Computed values

At the DFT-r2SCAN level, the Cl-Na pair (ClTe–NaCd) in zinc-blende cadmium telluride (charge 0, C3v symmetry, local vibrational mode: the highest of 2, shared by the defect's Cl and Na) (remark: the cell may be too small) shows a harmonic wavenumber of 210 cm-1, a harmonic wavenumber (64-site cell, one k-point) of 214 cm-1 and a harmonic wavenumber (³⁷Cl in place of ³⁵Cl at the defect's Cl) of 208 cm-1.

According to HSE06-D3(BJ), the band of the symmetric N-H stretch of weakly hydrogen-bonded NH2 bonded to Si (3 modes per cell) at the reacting site before the step N-H* + RuCp2 → N-Ru(C5H5)* + CpH on β-phase Si3N4 (0001) surface with areal densities of 6.0 NH2/nm² and 6.0 NH/nm² (1.5 nm² cell) (remark: such values missed their lab check in r2SCAN+rVV10) has a harmonic wavenumber (intensity-weighted mean) of 3548 cm-1.

At the RPBE level, the Mo-H pair (Mo_W–H_i) in 2H-tungsten diselenide (P63/mmc) (2H polytype, at the measured lattice, charge 0, C2v symmetry, local vibrational mode: the highest of 3) shows a harmonic wavenumber (72-site cell, one k-point) of 1262 cm-1.

At the DFT-r2SCAN level, the Ge-H pair (Ge_C–H_i) in C (carbon) (Fd-3m) (charge +1, C1 symmetry, local vibrational mode: the 2nd highest of 2) shows a harmonic wavenumber of 1640 cm-1, a harmonic wavenumber (96-site cell, one k-point) of 1717 cm-1 and a harmonic wavenumber (D in place of the defect's H) of 1410 cm-1.

At the rev-vdW-DF2 level, the band of the O-H stretch of hydrogen-bonded OH bonded to Si (the 2nd highest in wavenumber of 3 such; one mode per cell) at the reacting site after the step O-H* + Si(nPr)(OMe)3 → O-Si(OMe)3* + C3H8 on (101) surface of α-cristobalite SiO2 with 4.9 Q³ silanols/nm² (1.6 nm² cell) (remark: such values missed their lab check in r2SCAN+rVV10; the product may have lower forms) shows a harmonic wavenumber of 3431 cm-1.

At the DFT-PBEsol level, the band of the umbrella of CH3 bonded to two Zn (mixed with the umbrella of CH3 bonded to Ga; one mode per cell) at the reacting site after the step AlMe2* → AlMe* + Me* (earlier: AlMe3 monomer dissociates at its bond to Me) on bare amorphous InGaZnO4 (1.2 nm² cell) (remark: such values missed their lab check in r2SCAN+rVV10; one small patch, and a learned potential made the glass; the product may have lower forms) shows a harmonic wavenumber of 1177 cm-1.

At the r²SCAN+rVV10 level, the band of the symmetric C-H stretch of CH3 bonded to Si (one mode per cell) at the reacting site after the step SiH3CH3(g) → SiH2CH3* + H* (at two bonded surface atoms (bare Ge and bare Ge)) on Si(110) slab with H atoms on the remaining surface sites (1.3 nm² cell) (remark: the product may have lower forms) shows a harmonic wavenumber of 3015 cm-1, an anharmonic wavenumber (Morse estimate) of 2887 cm-1 and a harmonic wavenumber with D in place of H of 2164 cm-1.

According to DFT-r2SCAN, the Ca-Si pair (CaGa–SiGa) in wurtzite gallium nitride (charge 0, C1 symmetry, local vibrational mode: the highest of 9, mainly a stretch of N-Si) has a harmonic wavenumber of 883 cm-1, a harmonic wavenumber (³⁰Si in place of ²⁸Si at the defect's Si) of 876 cm-1 and a harmonic wavenumber (¹⁵N in place of ¹⁴N at an N 1.72 Å from the defect's Si) of 862 cm-1.

According to DFT-PBEsol, the band of the skeletal bend at Si bonded to C, two Cl and two O (one mode per cell) at the reacting site after the step O-H* + Si(nPr)Cl3 → O-Si(nPr)Cl2* + HCl on hydroxylated monoclinic HfO2(-111) slab carrying 2.3 bridging and 2.3 terminal OH groups per square nanometer (1.3 nm² cell) (remark: such values missed their lab check in r2SCAN+rVV10; the product may have lower forms) has a harmonic wavenumber of 401 cm-1.

According to DFT-r2SCAN, the Al-F pair (AlLa–FO) in hexagonal lanthanum oxide (P-3m1) (charge +1, at a 6-fold site of O, Cs symmetry, local vibrational mode: the 4th highest of 4, mainly a stretch of O-Al) (remark: its lab check passed, but had no case like this) has a harmonic wavenumber of 610 cm-1.

At the DFT-PBEsol level, the band of the antisymmetric Ti-N stretch of NH bonded to three Ti (mixed with the Ti-N stretch of NH bonded to three Ti; 19 modes per cell) on (111) surface of TiN with every site of the next N layer taken by NH (0.9 nm² cell) (remark: such values missed their lab check in r2SCAN+rVV10; an idealized termination; less sure, as it couples to atoms that were held) shows a harmonic wavenumber (intensity-weighted mean) of 419 cm-1.

At the DFT-PBEsol level, the band of the Al-O stretch of OH bonded to two Al (3 modes per cell) at the reacting site after the step O-SiMe3* + Al2Me6 → O-Al2Me5* + SiMe4 (earlier: SiMe3(NMe2) binds at O-H and loses NMe2 as HNMe2) on hydroxylated α-Al2O3(0001) slab bearing 15.3 bridging OH per square nanometer of surface (1.4 nm² cell) (remark: such values missed their lab check in r2SCAN+rVV10; the product may have lower forms; less sure, as it couples to atoms that were held) shows a harmonic wavenumber (intensity-weighted mean) of 657 cm-1.

At the DFT-PBEsol level, the band of the symmetric C-H stretch of CH2 bonded to C and three Ru (one mode per cell) at the reacting site before the step Et* → CH2=CH2* + H* (earlier: Et is adsorbed alone) on bare Ru(0001) (1.0 nm² cell) (remark: such values missed their lab check in r2SCAN+rVV10) shows a harmonic wavenumber of 2186 cm-1.

At the DFT-r2SCAN level, the Si-O pair (Si_In–O_i) in cubic indium oxide (charge +1, C1 symmetry, local vibrational mode: the 4th highest of 5 found about its light atoms) (remark: its lab check passed, but had no case like this) shows a harmonic wavenumber of 678 cm-1, a harmonic wavenumber (³⁰Si in place of ²⁸Si at the defect's Si) of 674 cm-1, a harmonic wavenumber (¹⁸O in place of ¹⁶O at the defect's O) of 675 cm-1 and a harmonic wavenumber (¹⁸O in place of ¹⁶O at an O 1.76 Å from the defect's Si) of 667 cm-1.

At the DFT-PBEsol level, the band of the wag of CH2 bonded to C and Ir (mixed with the rock of CH3 bonded to C; one mode per cell) at the reacting site before the step Et* + H* → C2H6 (earlier: C2H6 dissociates at a bond to H) on clean Ir(111) (1.0 nm² cell) (remark: such values missed their lab check in r2SCAN+rVV10) shows a harmonic wavenumber of 1098 cm-1.

According to HSE06 at r²SCAN's lattice, the Hf-Si pair (HfY–SiY) in cubic yttrium oxide (Ia-3) (charge -2, C1 symmetry, local vibrational mode: the only one found about its light atoms, mainly a stretch of O-Si) (remark: its lab check passed, but had no case like this) has a harmonic wavenumber of 676 cm-1.